Computed values

At the r²SCAN level, lanthanum iridium oxide (La$_2$IrO$_6$) [No. 14] shows a ρ$_{calc}$ of 7.12 g cm⁻³, a ΔE vs. competing phases of -31 meV atom⁻¹ and a cohesive energy (E$_{coh}$) of 6.03 eV atom⁻¹.
According to r²SCAN, hafnium molybdenum nitride (HfMoN$_2$) [No. 62] has a ρ$_{calc}$ of 11.59 g cm⁻³, a ΔE vs. competing phases of 15 meV atom⁻¹, a cohesive energy (E$_{coh}$) of 6.65 eV atom⁻¹ and a total density of states (TDOS) at E$_F$ of 0.25 per eV per atom.
According to Boltzmann equation in r2SCAN, bismuth iridium oxide (Bi$_6$IrO$_{12}$) [No. 148] (remark: without scattering by spins) has a κ$_L$ anisotropy (max/min) at 300 K from the r²SCAN phonon BTE of 1.42, a minimum over directions of the lattice thermal conductivity κ$_l$ at 300 K from r2SCAN Boltzmann transport of 1.59 W/(m K) and an average κ$_L$ (r2SCAN, 300 K) of 1.81 W/(m K).
At the strained cells' levels (r2SCAN, without spin-orbit coupling) level, barium lead telluride (BaPb$_3$Te$_4$) [No. 166] (temperature: 600, bands: hse06, carriers: holes, doping: 19) shows a deformation potential E$_{def}$ of the valence band of 2.0 eV.
According to Boltzmann equation in PET-MAD, on a structure that the potential relaxed and DFT didn't, calcium titanium oxide (Ca$_2$Ti$_3$O$_8$) [No. 12] (temperature: 300) has an average κ$_L$ at 300 K (MLIP, BTE) of 3.47 W/(m K), a highest principal lattice thermal conductivity at 300 K from the Peierls–Boltzmann equation with a machine-learned force field of 3.93 W/(m K), a smallest principal value of the MLIP-based BTE lattice thermal conductivity tensor at 300 K of 2.74 W/(m K), a κ$_L$,max/κ$_L$,min at 300 K (MLIP, BTE) of 1.43, a directionally averaged lattice thermal conductivity κ$_L$ of the isotopically pure crystal at 300 K from the phonon BTE with an ML potential of 3.48 W/(m K) and a MLIP-BTE average phonon linewidth normalized by frequency at 300 K of 6.28 %.
At the r2SCAN+rVV10 level, Ba$_2$P$_2$Se$_6$ [No. 14] shows an enthalpy of formation of -1.22 eV atom⁻¹.
According to r²SCAN, the CuAl2-type Fe$_2$B (332) surface has a WF of 4.62 eV. In the lab, Fe2B (I4/mcm) shows a work function of 3.3 eV.
According to r²SCAN, bismuth zirconium ruthenium oxide (BiZrRuO$_6$) [No. 149] has a highest magnetic moment on any atom of 1.55 Bohr magnetons, a net magnetization of 0.00 T and a min(E$_{non}$-FM) − E$_{FM}$ of -37 meV per magnetic atom.
According to Boltzmann equation in r2SCAN+rVV10, CdAg$_2$GeTe$_4$ [No. 82] has a fractional contribution of intermode tunnelling to κ$_{ph}$ at T = 300 K from the phonon Boltzmann equation in r2SCAN of 11.76 %, a κ$_L$ anisotropy (max/min) at 300 K from the r²SCAN phonon BTE of 1.07, a minimum over directions of the lattice thermal conductivity κ$_l$ at 300 K from r2SCAN Boltzmann transport of 0.80 W/(m K), an average frequency-normalised phonon broadening at 300 K from r2SCAN including dispersion interactions of 5.4 % and an average κ$_L$ at 300 K (BTE, r2SCAN) of 0.83 W/(m K).
At the r2SCAN+rVV10 level, barium arsenide (BaAs$_2$) [No. 7] shows a net magnetization of 0.00 μB per atom.
According to r2SCAN+rVV10, CdCs$_2$GeTe$_4$ [No. 121] has a net magnetization of 0.00 μB per atom.
According to r²SCAN, copper germanide (Cu$_8$Ge) [No. 139] has a shear modulus G of 48 GPa and a modulus of elasticity in tension of 130 GPa.
At the Boltzmann equation in r2SCAN level, half-Heusler SnPdTi shows a fractional contribution of intermode tunnelling to κ$_{ph}$ at T = 300 K from the phonon Boltzmann equation in r2SCAN of 0.49 %, a κ$_L$ anisotropy (max/min) at 300 K from the r²SCAN phonon BTE of 1.00, a minimum over directions of the lattice thermal conductivity κ$_l$ at 300 K from r2SCAN Boltzmann transport of 14.53 W/(m K), a ⟨Γ/ω⟩ (phonon BTE, r2SCAN, 300 K) of 0.57 % and an average κ$_L$ at 300 K (BTE, r2SCAN) of 14.53 W/(m K).
At the HSE06 level, SnS2 [R-3m] shows a calculated electronic band gap of 2.26 eV. In experiments on SnS2 (berndtite, P-3m1), the band gap is 2.1 eV.
At the the Boltzmann equation for a metal (r2SCAN, scaled by Ziman's formula, with PBEsol's spin-orbit correction) level, VTaGeC [No. 164] shows a phonon-limited resistivity at 77 K from the Ziman formula (r2SCAN, including any spin-orbit correction) of 3.11 μΩ·cm.
At the r²SCAN level, the Ti-Pt-Ga compound Ti$_2$PtGa [No. 139] shows a net magnetization of 0.00 μB per atom.
At the DD-RSH-CAM with spin-orbit coupling level, CsPbLaF6 [Imm2] shows a calculated DD-RSH-CAM minimum direct gap minus fundamental gap of 0.04 eV.
According to r²SCAN, the Ca-Pd-Zn compound Ca$_2$PdZn$_2$ [No. 71] has a r2SCAN resistivity of a square wire of width 8 nm at 300 K, including any spin-orbit correction of 27.3 μΩ·cm, a τ$_{Drude}$ (300 K, r2SCAN, SOC-corrected where applicable) of 10.8 fs, a phonon-limited resistivity at 77 K from the Ziman formula (r2SCAN, including any spin-orbit correction) of 3.76 μΩ·cm, a plasma frequency (r2SCAN, with any SOC correction) of 4.79 eV, a phonon-limited (1/ρ)(dρ/dT) at T = 300 K of 0.350 % per K and a resistivity anisotropy ρ$_{max}$/ρ$_{min}$ (r2SCAN, with any spin-orbit correction) of 1.88.
At the HSE06 level, Ag2CdGeTe3Se [Cm] shows a minimum vertical separation between the two lowest conduction bands near the CBM (HSE06, up to 5 eV) of 1.62 eV and a larger of the conduction- and valence-band DOS effective masses from HSE06 of 0.353 m_e.
At the r2SCAN+rVV10 level, the (110) surface of In2AsP [I-42d] shows an ionization potential of 5.27 eV.
At the r²SCAN level, the (11$\bar{2}$) surface of titanium niobium carbide (Ti$_2$NbC) [No. 12] shows a WF of 4.16 eV.
At the r2SCAN+U level, Ba2Cu7(AsO4)6 [P-1] shows a MFP above which phonons contribute half of κ$_L$ at 300 K from the Boltzmann transport equation with r²SCAN+U of 27.8 nm and a relative weight of four-phonon processes in the scattering of heat-conducting phonons at 300 K (r2SCAN+U Boltzmann transport) of 15.7 %.
According to r2SCAN+rVV10, InSbSe$_2$ [No. 166] has a shear modulus G of 25 GPa and a modulus of elasticity in tension of 63 GPa.
At the HSE06 level, AgCu2TaSe4 [P-42m] shows a calculated electronic band gap of 2.32 eV.